Relaxed structures from a DFT study of N on O's site next to a vacancy of La in LaAlO3 (R-3c)

They can include metastable forms and reference structures, such as a clean host or a free molecule. Learned potentials proposed many of the starting structures, and made any amorphous part.

A periodic cell (Al32La31NO95, charge +2), relaxed in HSE06:
159
Lattice="0 0 -13.0697 0 -12.3752 4.3566 -10.7172 6.1876 4.3566" pbc="T T T"
O -1.453 -0.579 -11.968
Al -2.624 -1.437 -10.806
O -0.149 -4.7 -9.833
La -5.33 -0.023 -9.803
O -2.892 0.039 -9.79
O -6.485 2.137 -9.791
O -1.235 -7.203 -9.717
La -2.668 -4.672 -9.706
O -1.317 -2.105 -9.688
Al -0.005 -3.096 -8.794
Al -7.896 1.652 -8.833
Al -10.714 6.136 -8.693
O -5.2 -1.533 -7.669
O -4.179 0.937 -7.666
La -2.659 -10.807 -7.614
O -2.539 -6.188 -7.624
O -4.087 -3.988 -7.618
O -1.414 -3.775 -7.647
O -6.76 -3.748 -7.623
La -7.999 -1.605 -7.607
La -2.65 -1.564 -7.597
O -6.939 0.629 -7.565
O -1.481 0.597 -7.565
O -7.889 3.033 -7.626
O -1.481 -8.66 -7.547
Al -8.103 4.596 -6.567
Al -5.337 -9.273 -6.546
Al -8.027 -4.632 -6.528
Al -2.675 -4.645 -6.533
Al -5.369 0.006 -6.536
Al 0.001 -0.007 -6.536
O -9.234 -0.526 -5.596
O -3.869 -9.862 -5.479
O -5.524 -7.722 -5.468
La -2.667 -7.742 -5.452
O -0.104 -7.73 -5.452
O -8.179 -3.062 -5.463
O -3.903 -0.63 -5.474
La -2.681 1.535 -5.462
La -10.661 6.11 -5.503
O -1.193 -10.224 -5.384
La -8.086 -7.686 -5.38
O -9.303 -5.48 -5.443
O -3.927 -5.534 -5.423
O -6.609 -5.256 -5.425
O -1.25 -5.283 -5.44
La -10.692 -3.183 -5.402
La -5.359 -3.092 -5.433
O -2.806 -3.096 -5.435
O -6.568 -0.928 -5.414
O -1.209 -0.941 -5.363
O -5.497 1.544 -5.449
La -8.035 1.632 -5.412
O -9.25 3.795 -5.339
Al -5.359 -6.201 -4.361
Al -8.033 -1.534 -4.374
Al -5.362 3.09 -4.363
Al -2.677 -10.825 -4.348
Al -0.008 -6.193 -4.343
Al -2.672 -1.555 -4.345
La -2.706 -4.665 -3.35
La -5.339 -9.261 -3.263
La 0 -9.325 -3.304
O -4.094 -7.115 -3.278
O -9.377 -6.949 -3.265
O -6.757 -6.867 -3.277
O -1.413 -6.887 -3.296
La -8.054 -4.668 -3.267
O -10.588 -4.609 -3.289
O -4.126 -2.167 -3.281
O -9.508 -2.145 -3.349
O -7.914 -0.01 -3.255
La -5.381 0.014 -3.287
O -2.517 0.002 -3.263
O -9.474 2.161 -3.265
O -4.086 2.197 -3.272
O -6.78 2.429 -3.298
La -8.055 4.646 -3.269
O -2.531 -9.313 -3.238
O -5.182 -4.652 -3.22
O -6.805 -2.467 -3.232
La -10.709 0.014 -3.239
O -10.574 4.609 -3.209
O -1.482 -2.544 -3.122
Al -2.684 -7.758 -2.197
Al -10.713 -3.099 -2.178
Al -5.346 -3.086 -2.162
Al -8.039 1.554 -2.182
La -0.004 -6.333 -1.174
O -2.772 -6.143 -1.185
O -9.228 -3.709 -1.154
O -0.089 -1.455 -1.228
La -2.686 -1.401 -1.173
La -10.698 3.097 -1.151
O -0.154 -10.822 -1.099
O -3.931 -8.611 -1.068
O -6.612 -8.402 -1.121
O -1.264 -8.379 -1.083
O -8.113 -6.179 -1.09
La -5.462 -6.245 -1.129
O -5.522 -1.551 -1.073
La -8.042 -1.54 -1.113
O -3.957 0.636 -1.11
O -6.624 0.9 -1.09
O -8.162 3.112 -1.134
La -5.377 3.082 -1.076
O -6.535 -4.014 -1.029
O -3.756 -3.655 -1.034
O -9.305 0.695 -1.02
O -1.054 -3.865 -0.565
Al -2.811 -4.851 0.014
Al -8.034 -4.644 -0.006
Al -5.352 -0.009 0.001
N -0.971 -3.156 0.476
O -9.499 -5.277 1.028
O -9.483 3.98 0.959
O -1.391 -9.888 1.107
La -2.734 -7.834 1.117
O -5.225 -7.724 1.086
O -1.517 -5.696 1.118
O -6.817 -5.548 1.146
O -4.153 -5.217 1.097
O -2.084 -3.197 1.057
O -7.908 -3.082 1.08
La -5.443 -3.08 1.093
O -4.038 -1.021 1.058
O -9.458 -0.884 1.121
O -6.778 -0.617 1.136
O -5.159 1.514 1.089
La -8.04 1.553 1.053
O -6.808 3.677 1.103
O -10.693 1.515 1.253
Al -10.585 3.175 2.137
Al -2.679 -10.815 2.18
Al -5.37 -6.186 2.2
Al -8.048 -1.548 2.19
Al -0.158 -6.28 2.295
O -9.244 -6.78 3.235
O -3.893 -6.811 3.229
O -3.891 -2.531 3.163
O -9.163 2.467 3.159
O -1.278 -11.473 3.265
O -2.855 -9.294 3.275
O -6.569 -7.101 3.328
La -8.035 -4.647 3.264
O -5.518 -4.648 3.288
O -9.313 -2.44 3.254
O -6.618 -2.186 3.257
O -8.292 0.022 3.4
Al -8.02 -7.735 4.348
Al -10.706 -3.091 4.347
Al -5.345 -3.109 4.345
Al -2.699 -7.759 4.378
O -4.148 -8.352 5.403
La -10.685 -6.156 5.433
O -9.446 -3.965 5.439
O -10.48 -1.406 5.392
O -7.9 -6.202 5.476
La -5.381 -6.189 5.46

A periodic cell (Al32La31NO95, charge +1, net moment 1 μB), relaxed in HSE06:
159
Lattice="0 0 -13.0697 0 -12.3752 4.3566 -10.7172 6.1876 4.3566" pbc="T T T"
La -0.021 -0.195 -9.863
O -2.583 0.148 -9.873
La -2.68 -4.634 -9.802
O -0.095 -4.63 -9.827
O -1.258 -2.238 -9.841
O -1.2 -7.095 -9.686
O -3.913 -2.322 -9.708
O -6.516 2.213 -9.691
Al -2.693 -7.735 -8.701
Al -5.365 -3.093 -8.706
Al 0.001 -3.1 -8.713
Al -2.815 1.477 -8.575
O -4.254 0.802 -7.771
O -1.422 -3.762 -7.664
O -2.55 -6.22 -7.576
La -0.002 -6.125 -7.635
O -4.108 -4.026 -7.626
La -2.72 -1.589 -7.577
O -6.866 0.596 -7.558
O -7.948 3.063 -7.581
O -9.49 5.274 -7.595
O -1.52 -8.736 -7.513
O -5.287 -1.623 -7.521
O -1.576 0.57 -7.519
O -0.003 -10.853 -7.301
Al -5.344 -9.275 -6.537
Al -2.683 -4.647 -6.529
Al -5.377 -0.007 -6.52
Al -0.104 0.011 -6.488
Al -8.043 4.644 -6.532
O -0.155 -7.691 -5.597
O -3.736 -9.906 -5.543
O -5.446 -7.723 -5.463
O -6.616 -5.285 -5.455
O -1.246 -5.264 -5.458
O -2.818 -3.068 -5.487
O -8.091 -3.048 -5.509
O -9.253 -0.627 -5.473
O -3.874 -0.581 -5.483
La -8.032 1.533 -5.468
O -5.466 1.6 -5.516
La -2.684 -7.676 -5.392
O -3.927 -5.513 -5.393
La -5.362 -3.089 -5.435
La -0.001 -3.137 -5.42
O -1.195 -0.956 -5.351
O -9.291 3.787 -5.395
O -9.293 -5.427 -5.289
O -6.559 -0.841 -5.323
Al -5.351 -6.193 -4.356
Al -8.011 -1.544 -4.354
Al -5.355 3.088 -4.356
Al -0.003 -6.262 -4.345
Al -2.682 -1.544 -4.349
O -9.425 -2.297 -3.352
O -2.719 -9.348 -3.253
O -6.813 -6.864 -3.32
O -1.471 -6.83 -3.33
La -7.971 -4.669 -3.319
La -2.67 -4.658 -3.258
O -4.148 -2.194 -3.341
La -5.352 0.009 -3.272
O -4.12 2.164 -3.25
O -6.802 2.38 -3.346
La -8.018 4.553 -3.257
O -10.586 4.705 -3.288
La -5.37 -9.265 -3.246
O -4.129 -7.089 -3.23
O -5.264 -4.666 -3.24
O -6.803 -2.481 -3.237
O -1.486 -2.496 -3.208
O -7.958 -0.043 -3.207
O -2.541 -0.032 -3.206
O -9.474 2.21 -3.244
Al -10.685 -2.942 -2.325
Al -2.626 -7.783 -2.204
Al -5.358 -3.085 -2.186
Al 0 -3.101 -2.188
Al -8.037 1.54 -2.181
O -0.075 -1.508 -1.151
La -2.622 -10.751 -1.08
O -6.613 -8.339 -1.101
La -5.283 -6.224 -1.112
O -2.775 -6.153 -1.137
O -8.208 -6.104 -1.105
O -6.612 -3.975 -1.068
O -3.906 -3.713 -1.134
La -2.665 -1.567 -1.113
O -5.465 -1.527 -1.106
O -9.296 0.695 -1.053
O -6.611 0.896 -1.108
O -8.119 3.134 -1.143
O -0.124 -10.899 -1.005
O -3.943 -8.566 -1.02
O -1.319 -8.365 -1.014
O -1.202 -3.968 -0.988
La -8.008 -1.449 -1.006
O -3.916 0.669 -1.034
O -9.45 -3.676 -0.853
Al -0.007 -9.289 -0.068
Al -2.68 -4.657 -0.001
Al -7.871 -4.64 0.027
Al -5.352 0.007 0.002
Al -0.009 -0.018 0.01
N -10.334 -4.048 0.122
O -9.668 -4.975 0.853
O -9.532 3.981 0.945
O -4.183 -5.333 0.977
La -0.005 -3.155 1.048
O -6.763 -0.677 1.042
O -1.426 -0.742 1.006
La -2.728 1.501 1.031
La -0.004 -12.364 1.082
O -1.434 -9.957 1.077
La -2.681 -7.74 1.081
O -7.77 -3.136 1.128
La -5.309 -3.063 1.105
O -2.62 -3.137 1.14
O -4.094 -0.873 1.14
O -9.382 -0.819 1.068
O -10.621 1.522 1.123
La -8.069 1.525 1.1
O -5.257 1.536 1.12
O -5.278 -7.784 1.161
O -6.894 -5.631 1.17
O -1.491 -5.569 1.168
O -6.847 3.719 1.162
Al -2.68 -10.825 2.182
Al -5.365 -6.188 2.19
Al -0.006 -6.197 2.174
Al -8.076 -1.58 2.153
Al -2.67 -1.547 2.173
O -9.205 -6.735 3.089
O -2.809 -9.252 3.242
O -3.889 -6.776 3.237
O -5.443 -4.576 3.187
La -10.713 -0.115 3.184
O -8.112 0.042 3.218
La -5.428 -0.023 3.244
O -9.222 2.501 3.204
O -1.225 -11.431 3.302
La -5.362 -9.272 3.279
La -8.055 -4.565 3.285
O -6.596 -2.159 3.271
La -8.031 4.638 3.255
O -6.549 -7.051 3.4
O -9.243 -2.381 3.387
Al -8.041 -7.719 4.346
Al -8.041 1.539 4.356
O -9.525 0.871 5.347
O -4.175 -8.38 5.355
La -5.368 -6.184 5.443
O -6.803 -3.832 5.355
La -8.051 -1.554 5.435
O -8.002 -6.226 5.514
O -9.483 -3.997 5.495
O -10.621 -1.581 5.497
Al -8.042 -4.633 6.535
La -10.709 -3.084 7.516

A periodic cell (Al32La31NO95, charge -3, net moment 1 μB), relaxed in HSE06:
159
Lattice="0 0 -13.0697 0 -12.3752 4.3566 -10.7172 6.1876 4.3566" pbc="T T T"
Al -0.003 0.001 -13.056
La 0.001 -3.086 -11.978
Al -2.666 -1.538 -10.886
O -0.171 -4.658 -9.773
O -1.229 -2.182 -9.839
O -2.85 -0.031 -9.763
Al -2.682 -7.731 -8.703
Al -0.003 -3.084 -8.716
O -2.509 -6.151 -7.672
O -5.202 -1.528 -7.657
O -7.885 3.127 -7.668
La -2.669 -10.817 -7.604
O -1.447 -8.63 -7.6
La -0.004 -6.194 -7.607
O -4.131 -4.005 -7.585
O -6.795 -3.682 -7.609
O -1.449 -3.689 -7.623
La -2.692 -1.543 -7.625
O -6.817 0.648 -7.567
O -1.514 0.589 -7.564
O -4.154 0.933 -7.645
O -9.483 5.291 -7.583
Al -5.356 -9.277 -6.534
Al -2.683 -4.654 -6.528
Al -5.357 0.003 -6.532
O -1.304 -10.234 -5.527
O -3.93 -9.942 -5.501
O -0.134 -7.68 -5.517
O -3.909 -5.615 -5.45
O -6.585 -5.292 -5.497
O -1.242 -5.273 -5.475
O -9.264 -0.634 -5.492
O -3.907 -0.633 -5.49
La -8.037 1.544 -5.452
O -5.532 -7.769 -5.397
La -2.595 -7.791 -5.377
O -8.191 -3.123 -5.406
La -5.367 -3.097 -5.448
O -2.864 -3.124 -5.401
O -6.583 -0.953 -5.431
O -1.239 -0.981 -5.441
O -5.529 1.52 -5.402
O -9.267 3.68 -5.446
Al -5.349 -6.19 -4.361
Al -8.039 -1.545 -4.351
Al -2.685 -1.534 -4.358
Al -5.357 3.093 -4.355
Al -2.652 -10.802 -4.339
La -5.326 -9.274 -3.27
O -2.689 -9.257 -3.297
O -6.8 -6.779 -3.273
O -1.46 -6.753 -3.267
O -10.565 -4.607 -3.322
La -8.049 -4.632 -3.267
O -5.195 -4.596 -3.322
La -2.678 -4.643 -3.267
O -9.489 -2.14 -3.304
O -4.135 -2.12 -3.267
O -7.874 0.036 -3.313
La -5.364 0.008 -3.267
O -2.514 0.034 -3.309
O -6.804 2.503 -3.267
La -8.038 4.64 -3.267
O -10.556 4.652 -3.295
O -4.13 -7.059 -3.215
O -6.811 -2.447 -3.224
O -1.461 -2.441 -3.212
O -9.48 2.198 -3.238
O -4.133 2.196 -3.22
Al -0.032 -12.347 -2.165
Al -2.646 -7.761 -2.189
Al -8.041 -7.73 -2.179
Al -5.368 -3.083 -2.175
Al -0.004 -3.104 -2.173
Al -8.039 1.545 -2.178
Al -2.681 1.548 -2.183
Al -10.716 -3.087 -2.136
O -9.21 -3.763 -1.24
La -2.618 -10.776 -1.148
O -3.943 -8.666 -1.073
O -6.598 -8.388 -1.128
O -8.173 -6.227 -1.056
La -5.356 -6.199 -1.088
O -2.851 -6.202 -1.059
O -6.569 -4.058 -1.092
O -1.221 -4.063 -1.083
O -3.901 -3.722 -1.133
La -2.673 -1.542 -1.086
O -9.28 0.628 -1.104
O -3.921 0.584 -1.102
O -6.59 0.907 -1.132
La -10.709 3.085 -1.089
La -5.357 3.091 -1.081
O -1.32 -8.365 -1.017
La -10.707 -6.098 -1.014
La -8.115 -1.574 -1.029
O -5.537 -1.574 -1.043
O -0.163 -1.584 -1.037
O -8.193 3.067 -1.05
O -0.175 -10.921 -0.938
Al -0.008 -9.28 -0.041
Al -8.047 -4.599 -0.012
Al -2.667 -4.645 -0.005
Al -10.711 -0.042 0.012
Al -5.363 -0.001 -0.002
O -7.792 -3.035 1.03
O -10.578 1.594 1.038
O -5.192 1.586 1.034
La -0.003 -12.362 1.09
O -1.442 -9.869 1.126
O -5.203 -7.708 1.061
La -2.672 -7.735 1.074
O -6.79 -5.549 1.119
O -1.457 -5.544 1.139
N -9.458 -5.276 1.09
O -4.12 -5.231 1.089
La -5.356 -3.081 1.091
O -2.506 -3.066 1.052
O -4.115 -0.9 1.124
O -9.395 -0.753 1.12
O -6.77 -0.577 1.111
O -1.453 -0.598 1.074
La -8.061 1.522 1.093
O -6.805 3.751 1.135
O -9.485 4.045 1.095
Al -5.367 -6.181 2.182
Al -0.003 -6.184 2.169
Al -8.075 -1.558 2.162
O -1.238 -11.484 3.229
O -9.276 -6.864 3.235
O -3.919 -6.822 3.239
La -8.121 -4.605 3.194
O -6.587 -2.188 3.229
La -10.711 -0.101 3.2
O -9.262 2.453 3.22
O -2.857 -9.31 3.315
La 0 -9.282 3.268
O -6.591 -7.15 3.269
O -1.238 -7.137 3.268
O -5.534 -4.668 3.305
La -2.675 -4.649 3.268
O -3.912 -2.506 3.268
O -9.241 -2.441 3.35
O -8.181 -0.021 3.324
La -5.359 0 3.268
O -6.594 2.14 3.268
La -8.034 4.633 3.268
Al -8.04 -7.73 4.358
Al -5.374 -3.102 4.353
Al -8.043 1.546 4.357
O -4.13 -8.317 5.446
O -7.88 -6.158 5.406
La -5.367 -6.185 5.444
La -8.053 -1.551 5.427
O -10.559 -1.516 5.423
O -9.488 0.964 5.446
O -9.483 -3.983 5.502
Al -8.038 -4.639 6.522
O -9.272 -5.598 7.625

A periodic cell (Al32La31NO95, charge +2), relaxed in DD-r2SCAN (22.6% exact exchange):
159
Lattice="0 0 -13.0462 0 -12.3347 4.3487 -10.6821 6.1673 4.3487" pbc="T T T"
Al 0 -0.049 -13.027
Al -2.617 -1.431 -10.79
O -0.114 -4.675 -9.827
La -5.316 -0.016 -9.787
O -2.855 0.042 -9.775
O -6.491 2.164 -9.775
O -1.251 -7.136 -9.701
La -2.659 -4.651 -9.694
O -1.326 -2.121 -9.679
Al -0.007 -3.082 -8.781
Al -7.879 1.649 -8.813
O -5.217 -1.53 -7.652
O -4.154 0.905 -7.654
La -2.652 -10.765 -7.604
O -2.57 -6.167 -7.607
O -4.061 -3.946 -7.607
O -1.397 -3.791 -7.641
La -7.97 -1.605 -7.597
La -2.644 -1.554 -7.587
O -6.906 0.647 -7.554
O -1.46 0.626 -7.56
O -7.89 3.023 -7.61
O -1.457 -8.602 -7.542
Al -8.081 4.583 -6.557
Al -5.322 -9.241 -6.534
Al -8.005 -4.62 -6.516
Al -2.669 -4.627 -6.524
Al -5.356 0.008 -6.524
Al -0.003 -0.004 -6.525
O -9.221 -0.55 -5.583
O -3.88 -9.855 -5.466
O -5.469 -7.692 -5.462
O -8.12 -3.051 -5.456
O -3.911 -0.651 -5.464
La -2.675 1.532 -5.45
La -10.634 6.096 -5.493
O -1.215 -10.15 -5.377
La -8.064 -7.666 -5.371
La -2.664 -7.716 -5.442
O -0.073 -7.698 -5.448
O -3.934 -5.479 -5.412
O -9.287 -5.438 -5.429
O -6.605 -5.264 -5.418
O -1.265 -5.289 -5.432
La -10.662 -3.16 -5.398
La -5.344 -3.079 -5.428
O -2.762 -3.079 -5.433
O -6.565 -0.891 -5.402
O -1.228 -0.9 -5.355
O -5.448 1.548 -5.447
La -8.018 1.626 -5.404
O -9.236 3.811 -5.33
Al -5.346 -6.178 -4.354
Al -8.009 -1.525 -4.367
Al -5.347 3.084 -4.356
Al -2.673 -10.786 -4.341
Al -0.011 -6.17 -4.336
Al -2.667 -1.546 -4.339
La -0.002 -9.29 -3.296
La -5.324 -9.228 -3.256
O -4.068 -7.062 -3.273
O -9.343 -6.911 -3.26
O -6.727 -6.872 -3.277
O -1.393 -6.891 -3.293
O -10.586 -4.596 -3.279
La -8.028 -4.644 -3.263
La -2.703 -4.642 -3.345
O -9.461 -2.167 -3.345
O -4.098 -2.193 -3.283
La -5.367 0.015 -3.282
O -2.551 0.005 -3.255
O -9.431 2.184 -3.26
O -4.064 2.216 -3.265
O -6.745 2.396 -3.294
La -8.032 4.633 -3.265
O -2.56 -9.28 -3.229
O -5.203 -4.638 -3.211
O -6.768 -2.427 -3.231
La -10.675 0.015 -3.233
O -7.925 -0.008 -3.247
O -10.576 4.596 -3.204
O -0.013 -4.652 -3.102
O -1.464 -2.502 -3.122
Al -2.676 -7.727 -2.194
Al -10.681 -3.085 -2.176
Al -5.332 -3.072 -2.161
Al -8.016 1.552 -2.179
La -0.005 -6.295 -1.168
O -2.733 -6.115 -1.188
O -0.062 -1.451 -1.222
La -2.688 -1.391 -1.167
O -0.125 -10.78 -1.102
O -3.935 -8.547 -1.063
O -6.607 -8.389 -1.115
O -1.274 -8.364 -1.08
O -8.066 -6.153 -1.094
La -5.445 -6.22 -1.126
O -9.221 -3.72 -1.147
La -8.019 -1.534 -1.109
O -5.47 -1.536 -1.082
O -3.955 0.668 -1.098
O -6.619 0.875 -1.089
La -10.67 3.091 -1.145
O -8.103 3.105 -1.131
La -5.36 3.078 -1.078
O -6.536 -3.965 -1.03
O -3.764 -3.662 -1.032
O -9.294 0.726 -1.017
O -1.076 -3.82 -0.577
Al -2.798 -4.832 0.009
Al -8.012 -4.626 -0.008
Al -5.338 -0.007 0
N -0.986 -3.135 0.476
O -9.451 -5.287 1.029
O -9.434 3.935 0.966
O -1.378 -9.878 1.096
La -2.722 -7.8 1.111
O -5.239 -7.699 1.089
O -1.491 -5.653 1.103
O -6.778 -5.502 1.135
O -4.12 -5.225 1.092
O -2.099 -3.181 1.053
O -7.913 -3.072 1.08
La -5.431 -3.07 1.091
O -4.02 -0.997 1.057
O -9.412 -0.851 1.116
O -6.746 -0.643 1.127
O -1.446 -0.593 1.09
O -5.181 1.507 1.092
La -8.01 1.55 1.051
O -6.771 3.698 1.101
Al -10.557 3.162 2.138
Al -2.672 -10.775 2.174
Al -5.354 -6.163 2.195
Al -8.025 -1.541 2.185
Al -0.157 -6.249 2.286
O -9.238 -6.787 3.234
O -3.901 -6.811 3.226
O -3.894 -2.495 3.158
O -9.296 -2.408 3.249
O -6.611 -2.201 3.249
O -9.167 2.423 3.166
O -1.284 -11.452 3.25
O -2.81 -9.257 3.263
O -6.571 -7.044 3.319
La -8.013 -4.636 3.258
O -5.469 -4.628 3.275
O -8.233 0.019 3.39
Al -7.998 -7.708 4.341
Al -10.672 -3.077 4.337
Al -5.329 -3.098 4.334
Al -2.692 -7.728 4.368
O -4.117 -8.357 5.391
La -5.363 -6.17 5.449
La -10.656 -6.135 5.426
O -9.405 -3.932 5.429
O -6.729 -3.763 5.431
O -10.47 -1.408 5.389
O -7.91 -6.182 5.467

A periodic cell (Al32La31NO95, charge +1, net moment 1 μB), relaxed in DD-r2SCAN (22.6% exact exchange):
159
Lattice="0 0 -13.0462 0 -12.3347 4.3487 -10.6821 6.1673 4.3487" pbc="T T T"
Al -0.006 -0.015 -13.034
Al -2.66 -1.536 -10.876
La -2.673 -4.621 -9.784
O -0.067 -4.613 -9.8
O -1.269 -2.244 -9.813
La -0.019 -0.185 -9.838
O -2.564 0.146 -9.845
O -1.22 -7.04 -9.679
O -3.916 -2.294 -9.703
O -6.514 2.231 -9.686
Al -2.683 -7.704 -8.683
Al -5.346 -3.077 -8.689
Al -2.799 1.477 -8.556
O -4.213 0.795 -7.734
O -2.572 -6.186 -7.571
La 0 -6.099 -7.616
O -4.075 -3.972 -7.607
O -1.396 -3.765 -7.641
La -2.704 -1.577 -7.567
O -7.947 3.069 -7.58
O -9.432 5.301 -7.581
O -1.487 -8.667 -7.503
O -5.292 -1.598 -7.524
O -6.817 0.637 -7.548
O -1.553 0.591 -7.51
O -0.026 -10.804 -7.294
Al -5.322 -9.238 -6.523
Al -8.015 -4.612 -6.521
Al -2.672 -4.626 -6.515
Al -5.358 -0.001 -6.507
Al -0.099 0.021 -6.477
O -0.128 -7.674 -5.568
O -3.739 -9.894 -5.528
O -2.773 -3.06 -5.464
O -8.038 -3.044 -5.48
O -9.248 -0.66 -5.455
O -3.885 -0.616 -5.469
La -8.006 1.529 -5.452
O -5.42 1.587 -5.486
O -5.399 -7.699 -5.442
La -2.677 -7.643 -5.377
O -3.932 -5.468 -5.391
O -6.614 -5.298 -5.443
O -1.258 -5.274 -5.45
La -5.34 -3.073 -5.427
La -0.002 -3.117 -5.41
O -9.279 3.796 -5.397
O -9.285 -5.385 -5.293
O -1.21 -0.92 -5.348
O -6.563 -0.815 -5.332
Al -5.332 -6.167 -4.346
Al -0.001 -6.237 -4.334
Al -7.982 -1.535 -4.344
Al -2.669 -1.535 -4.338
Al -10.678 3.083 -4.346
O -2.713 -9.302 -3.261
O -6.766 -6.856 -3.297
O -1.449 -6.811 -3.311
La -7.941 -4.645 -3.313
O -9.364 -2.309 -3.32
O -4.105 -2.207 -3.319
La -5.329 0.012 -3.266
O -6.757 2.364 -3.321
O -10.569 4.694 -3.282
La -5.353 -9.228 -3.238
O -4.092 -7.031 -3.225
O -5.273 -4.638 -3.243
La -2.656 -4.632 -3.249
O -6.75 -2.425 -3.233
O -1.453 -2.445 -3.203
O -7.956 -0.027 -3.216
O -2.564 -0.018 -3.21
O -9.422 2.235 -3.238
O -4.085 2.199 -3.241
La -7.984 4.547 -3.25
Al -10.642 -2.929 -2.311
Al -2.613 -7.752 -2.2
Al -8.015 -7.701 -2.17
Al -5.338 -3.069 -2.181
Al -8.01 1.538 -2.174
La -2.614 -10.717 -1.078
O -6.61 -8.344 -1.098
La -5.267 -6.198 -1.105
O -8.155 -6.09 -1.086
O -2.743 -6.137 -1.118
O -6.618 -3.932 -1.081
O -3.917 -3.733 -1.125
La -2.659 -1.558 -1.105
O -5.415 -1.523 -1.093
O -0.045 -1.507 -1.132
O -9.283 0.711 -1.06
O -6.606 0.866 -1.104
O -8.069 3.119 -1.126
O -0.095 -10.857 -1
O -3.946 -8.522 -1.035
O -1.328 -8.362 -1.012
O -1.222 -3.928 -1
La -7.983 -1.451 -1.006
O -3.923 0.697 -1.04
O -9.432 -3.691 -0.848
Al -0.005 -9.252 -0.066
Al -5.334 -9.253 0.001
Al -7.848 -4.616 0.027
Al -2.67 -4.635 0.002
Al -5.334 0.011 0.004
N -10.289 -4.016 0.17
O -9.623 -4.971 0.871
O -4.143 -5.326 0.997
La 0 -3.138 1.049
O -1.397 -0.751 1.021
La -2.718 1.509 1.029
O -9.475 3.956 0.961
La -0.003 -12.318 1.087
O -1.407 -9.943 1.084
O -5.282 -7.742 1.142
La -2.668 -7.708 1.079
O -7.766 -3.112 1.114
O -2.628 -3.112 1.129
La -5.295 -3.046 1.108
O -9.337 -0.786 1.071
O -4.059 -0.838 1.134
O -6.721 -0.688 1.052
O -10.607 1.53 1.112
La -8.034 1.531 1.097
O -5.264 1.542 1.112
O -6.847 -5.574 1.164
O -1.46 -5.512 1.161
O -6.798 3.749 1.157
Al -2.67 -10.784 2.179
Al -5.346 -6.163 2.188
Al -0.005 -6.172 2.173
Al -8.049 -1.57 2.15
Al -10.679 3.082 2.166
O -9.191 -6.738 3.088
O -2.764 -9.223 3.246
O -3.897 -6.787 3.234
O -5.398 -4.566 3.2
La -10.678 -0.108 3.182
O -8.06 0.038 3.225
La -5.407 -0.019 3.245
O -9.213 2.462 3.203
O -1.241 -11.425 3.298
La -5.342 -9.238 3.272
La -8.035 -4.546 3.281
O -6.588 -2.178 3.265
O -6.548 -7.006 3.377
O -9.227 -2.351 3.374
Al -8.012 -7.687 4.339
Al -8.012 1.539 4.349
O -4.134 -8.371 5.358
La -5.347 -6.159 5.434
O -6.758 -3.828 5.363
La -8.021 -1.539 5.428
O -9.466 0.851 5.356
O -7.997 -6.189 5.492
O -9.431 -3.945 5.485
O -10.614 -1.564 5.482
La -10.677 -3.068 7.51
La -8.005 -7.71 7.6
